First-principles data

Task: estimate the DFT-HSE06 result for a regular C-C bond with added 2 H near the interface of SiO2 on the polar faces of 4H-SiC (model 4) (1.1 Å into the 4H-SiC from interface 1, the Si face, (0001), of 4H-SiC against SiO2) (remark: one site in one model).
Answer: net spin magnetic moment in charge state +1 1 μ_B and peak single-atom spin from Hirshfeld population analysis, on C, in the +1 charge state 0.47 μ_B

Task: estimate the DFT-HSE06 result for missing O atom with N added, near the boundary of amorphous SiO2 on amorphous InGaZnO4 (depth in a-SiO2 = 0.3 Å, relative to interface 1) (remark: one site in one model).
Answer: net spin magnetic moment in charge state 0 1 μ_B, d_min of the N atom (bond to Si, q = 0) 1.733 Å, q_IAO(N), charge state 0 -0.87 e and peak single-atom spin from Hirshfeld population analysis, on N, in the 0 charge state 0.77 μ_B